Simulation summary

Sr2Cr2OS2F2 (space group I4/mmm), pressure: 12 GPa; GGA-PBEsol; net magnetic moment μ 0.27 μB/atom
Sr2SnAgN (space group P4/mmm); PET-OMAD-S (machine-learned potential); ΔHf -0.32 eV/atom